DFT results

According to r2SCAN+SOC, the (110) HfSnS3Se surface (Imm2, no. 44) (5.2 Å film) has a valence band maximum below the vacuum level of 6.08 eV.

At the DFT-PBEsol level, the (100) rutile magnesium fluoride surface (P4_2/mnm, no. 136) (13.9 Å film) shows a valence band maximum below the vacuum level of 9.51 eV.